When intermetallic Ni₃Ir₂ (R-3m, rhombohedral) is calculated with r2SCAN, the occupation n_3d per Ni atom is 8.7, the EF-referenced center of mass of the occupied Ni 3d partial DOS is -2.22 eV, the occupation n_5d per Ir atom is 8.0 and the EF-referenced center of mass of the occupied Ir 5d partial DOS is -3.70 eV. When TlH₂SCl (Pmma, orthorhombic) is calculated with r²SCAN+rVV10, the occupation n_6s per Tl atom is 2.0, the mean energy of the filled thallium 6s states measured from the valence band edge is -3.58 eV, the occupation n_6p per Tl atom is 0.7, the occupation n_1s per H atom is 0.6, the mean energy of the filled hydrogen 1s states measured from the valence band edge is -5.62 eV and the occupation n_3p per S atom is 4.4. When intermetallic V₃Cr₃Sn₂ (R32, rhombohedral) is calculated with r2SCAN, the occupation n_3d per V atom is 3.9, the EF-referenced center of mass of the occupied V 3d partial DOS is -1.70 eV, the occupation n_3d per Cr atom is 5.1, the EF-referenced center of mass of the occupied Cr 3d partial DOS is -2.23 eV, the occupation n_5s per Sn atom is 1.3 and the EF-referenced center of mass of the occupied Sn 5s partial DOS is -8.71 eV. When cesium cerium bromide (CsCe₂Br₆) (P-31m, trigonal) is calculated with r²SCAN+U, the occupation n_5p per Cs atom is 6.0, the mean energy of the filled cesium 5p states measured from the valence band edge is -10.78 eV, the occupation n_5d per Ce atom is 1.1, the mean energy of the filled cerium 5d states measured from the valence band edge is -5.64 eV, the occupation n_4f per Ce atom is 1.5 and the mean energy of the filled cerium 4f states measured from the valence band edge is -0.81 eV. When cesium lithium cobalt selenide (CsLiCoSe₂) (I-4m2, tetragonal) is calculated with r²SCAN+rVV10, the occupation n_5p per Cs atom is 6.0, the mean energy of the filled cesium 5p states measured from the valence band edge is -8.55 eV, the occupation n_3d per Co atom is 7.5, the mean energy of the filled cobalt 3d states measured from the valence band edge is -2.47 eV, the occupation n_4p per Se atom is 5.1 and the mean energy of the filled selenium 4p states measured from the valence band edge is -2.31 eV. We ran r²SCAN+rVV10 on C₇H₄BrN (P2₁/c, monoclinic) and found that its occupation n_2p per C atom is 2.8, its mean energy of the filled carbon 2p states measured from the valence band edge is -4.32 eV, its occupation n_1s per H atom is 0.7, its mean energy of the filled hydrogen 1s states measured from the valence band edge is -5.22 eV, its occupation n_2p per N atom is 3.5 and its mean energy of the filled nitrogen 2p states measured from the valence band edge is -2.82 eV. When lanthanum rhodium palladium boride (LaRh₂PdB) (P4/mmm, tetragonal) is calculated with r2SCAN, the occupation n_5d per La atom is 2.0, the EF-referenced center of mass of the occupied La 5d partial DOS is -3.45 eV, the occupation n_4f per La atom is 0.2, the EF-referenced center of mass of the occupied La 4f partial DOS is -2.81 eV, the occupation n_4d per Rh atom is 8.3 and the EF-referenced center of mass of the occupied Rh 4d partial DOS is -2.91 eV. We ran r2SCAN on magnesium platinum germanide (Mg₂Pt₉Ge) (P4/mmm, tetragonal) and found that its occupation n_5d per Pt atom is 9.0, its EF-referenced center of mass of the occupied Pt 5d partial DOS is -3.38 eV, its occupation n_4s per Ge atom is 1.6, its EF-referenced center of mass of the occupied Ge 4s partial DOS is -8.52 eV, its occupation n_4p per Ge atom is 2.6 and its EF-referenced center of mass of the occupied Ge 4p partial DOS is -5.33 eV. When intermetallic TaVCr (Imma, orthorhombic) is calculated with r2SCAN, the occupation n_5d per Ta atom is 4.0, the EF-referenced center of mass of the occupied Ta 5d partial DOS is -2.04 eV, the occupation n_3d per V atom is 3.9, the EF-referenced center of mass of the occupied V 3d partial DOS is -1.75 eV, the occupation n_3d per Cr atom is 5.2 and the EF-referenced center of mass of the occupied Cr 3d partial DOS is -1.82 eV. When intermetallic IrAl₃ (P4₂/mnm, tetragonal) is calculated with r2SCAN, the occupation n_5d per Ir atom is 8.2, the EF-referenced center of mass of the occupied Ir 5d partial DOS is -4.29 eV, the occupation n_3p per Al atom is 2.0 and the EF-referenced center of mass of the occupied Al 3p partial DOS is -4.35 eV. When magnesium cadmium arsenide (Mg₂CdAs₂) (P3m1, trigonal) is calculated with r2SCAN, the occupation n_4d per Cd atom is 10, the mean energy of the filled cadmium 4d states measured from the valence band edge is -9.00 eV, the occupation n_4s per As atom is 1.8, the mean energy of the filled arsenic 4s states measured from the valence band edge is -10.79 eV, the occupation n_4p per As atom is 4.9 and the mean energy of the filled arsenic 4p states measured from the valence band edge is -2.57 eV. When intermetallic V₅Ru₆In (Immm, orthorhombic) is calculated with r2SCAN, the occupation n_5p per In atom is 2.4 and the EF-referenced center of mass of the occupied In 5p partial DOS is -3.93 eV. When BaPd2AgIn4 (R-3m) is calculated with r2SCAN, the occupation n_5s per In atom is 1.3, the EF-referenced center of mass of the occupied In 5s partial DOS is -5.56 eV, the occupation n_5p per In atom is 2.2 and the EF-referenced center of mass of the occupied In 5p partial DOS is -2.91 eV. When yttrium cobalt ruthenium silicide (Y₂CoRu₃Si₄) (P-4m2, tetragonal) is calculated with r2SCAN, the occupation n_3p per Si atom is 2.8 and the EF-referenced center of mass of the occupied Si 3p partial DOS is -3.61 eV. When Th3Co3Sb4 (I-43d) is calculated with r2SCAN, the occupation n_5s per Sb atom is 1.5, the EF-referenced center of mass of the occupied Sb 5s partial DOS is -9.60 eV, the occupation n_5p per Sb atom is 3.5 and the EF-referenced center of mass of the occupied Sb 5p partial DOS is -2.99 eV. We ran r2SCAN on copper manganese tin selenide (CuMnSn₂Se₅) (Cmc2₁, orthorhombic) and found that its occupation n_5p per Sn atom is 1.8, its occupation n_4p per Se atom is 4.6 and its EF-referenced center of mass of the occupied Se 4p partial DOS is -3.03 eV. We ran r2SCAN on intermetallic RhZnSn (P4/nmm, tetragonal) and found that its occupation n_5p per Sn atom is 2.6 and its EF-referenced center of mass of the occupied Sn 5p partial DOS is -3.64 eV. We ran r²SCAN+rVV10 on Gd₂O₂IBr (P4mm, tetragonal) and found that its occupation n_5p per I atom is 5.3, its mean energy of the filled iodine 5p states measured from the valence band edge is -1.41 eV, its occupation n_4p per Br atom is 5.4 and its mean energy of the filled bromine 4p states measured from the valence band edge is -2.08 eV. When cobalt gallium germanide (CoGaGe) (Pnma, orthorhombic) is calculated with r2SCAN, the occupation n_4s per Ge atom is 1.3, the EF-referenced center of mass of the occupied Ge 4s partial DOS is -9.37 eV, the occupation n_4p per Ge atom is 2.8 and the EF-referenced center of mass of the occupied Ge 4p partial DOS is -4.31 eV. When intermetallic Mg₈PtZn₂ (C2/m, monoclinic) is calculated with r2SCAN, the occupation n_5d per Pt atom is 9.5, the EF-referenced center of mass of the occupied Pt 5d partial DOS is -3.47 eV, the occupation n_3d per Zn atom is 10 and the EF-referenced center of mass of the occupied Zn 3d partial DOS is -7.53 eV. We ran r2SCAN on AgAu5 (Cm) and found that its occupation n_4d per Ag atom is 9.9, its EF-referenced center of mass of the occupied Ag 4d partial DOS is -4.58 eV, its occupation n_5d per Au atom is 9.8 and its EF-referenced center of mass of the occupied Au 5d partial DOS is -4.23 eV. We ran r2SCAN on strontium iron nickel arsenide (SrFeNiAs₂) (I-4m2, tetragonal) and found that its occupation n_3d per Fe atom is 6.8, its EF-referenced center of mass of the occupied Fe 3d partial DOS is -2.84 eV, its occupation n_3d per Ni atom is 8.9, its EF-referenced center of mass of the occupied Ni 3d partial DOS is -1.91 eV, its occupation n_4s per As atom is 1.7 and its EF-referenced center of mass of the occupied As 4s partial DOS is -11.63 eV. We ran r2SCAN on cobalt tantalum selenide (Co₃Ta₂Se₈) (Pbam, orthorhombic) and found that its occupation n_3d per Co atom is 7.7, its EF-referenced center of mass of the occupied Co 3d partial DOS is -1.93 eV, its occupation n_5d per Ta atom is 3.9, its occupation n_4p per Se atom is 4.4 and its EF-referenced center of mass of the occupied Se 4p partial DOS is -3.23 eV. When intermetallic Zr₂Co₂Au (P4/mbm, tetragonal) is calculated with r2SCAN, the occupation n_4d per Zr atom is 3.2, the EF-referenced center of mass of the occupied Zr 4d partial DOS is -2.37 eV, the occupation n_3d per Co atom is 7.8, the EF-referenced center of mass of the occupied Co 3d partial DOS is -2.20 eV, the occupation n_5d per Au atom is 9.5 and the EF-referenced center of mass of the occupied Au 5d partial DOS is -5.12 eV. We ran r2SCAN on ZnSr₂GeSi₂ (P6₃/mmc, hexagonal) and found that its occupation n_3p per Si atom is 3.2 and its EF-referenced center of mass of the occupied Si 3p partial DOS is -3.36 eV. When intermetallic MgRh₄Zn₇ (P-1, triclinic) is calculated with r2SCAN, the occupation n_4d per Rh atom is 8.8, the EF-referenced center of mass of the occupied Rh 4d partial DOS is -2.23 eV, the occupation n_3d per Zn atom is 10 and the EF-referenced center of mass of the occupied Zn 3d partial DOS is -7.41 eV. When intermetallic Sr₃HgIn (Cmcm, orthorhombic) is calculated with r2SCAN, the occupation n_5d per Hg atom is 10, the EF-referenced center of mass of the occupied Hg 5d partial DOS is -7.46 eV, the occupation n_5s per In atom is 1.7, the EF-referenced center of mass of the occupied In 5s partial DOS is -5.06 eV, the occupation n_5p per In atom is 3.5 and the EF-referenced center of mass of the occupied In 5p partial DOS is -0.94 eV. When thallium yttrium scandium sulfide (Tl₂YScS₄) (P2/m, monoclinic) is calculated with r²SCAN+rVV10, the occupation n_6s per Tl atom is 1.9, the mean energy of the filled thallium 6s states measured from the valence band edge is -4.81 eV, the occupation n_6p per Tl atom is 0.9, the occupation n_4d per Y atom is 1.8, the occupation n_3d per Sc atom is 1.6 and the occupation n_3p per S atom is 4.7. We ran r²SCAN+rVV10 on C₃₂H₃₀Cu₂N₆O₆ (P-1, triclinic) and found that its occupation n_2p per N atom is 3.5, its mean energy of the filled nitrogen 2p states measured from the valence band edge is -5.06 eV, its occupation n_1s per H atom is 0.6, its mean energy of the filled hydrogen 1s states measured from the valence band edge is -6.46 eV, its occupation n_3d per Cu atom is 9.3 and its mean energy of the filled copper 3d states measured from the valence band edge is -2.67 eV. We ran r2SCAN on KBCF6 (P21/c) and found that its occupation n_2p per F atom is 5.5 and its mean energy of the filled fluorine 2p states measured from the valence band edge is -3.63 eV. We ran r²SCAN+rVV10 on HfNTe (Pmmn, orthorhombic) and found that its occupation n_5p per Te atom is 4.3 and its EF-referenced center of mass of the occupied Te 5p partial DOS is -1.78 eV. We ran r²SCAN+rVV10 on sodium gallium protactinium sulfide (Na₂GaPaS₅) (Cmc2₁, orthorhombic) and found that its occupation n_4s per Ga atom is 1.0, its mean energy of the filled gallium 4s states measured from the valence band edge is -7.48 eV, its occupation n_4p per Ga atom is 1.7, its occupation n_6d per Pa atom is 2.7, its occupation n_5f per Pa atom is 1.6 and its mean energy of the filled protactinium 5f states measured from the valence band edge is -1.64 eV.